| Formula | Method | Remark | Energy of substitutional B relative to the lowest-energy B configuration there [eV] | ΔE(B_i) relative to the most stable B state there [eV] |
|---|---|---|---|---|
| B diffusion along the Σ11 (332)[1-10] symmetric tilt grain boundary in bcc W | RPBE | the same calculation in r2SCAN missed its lab check | 1.07 | 0.00 |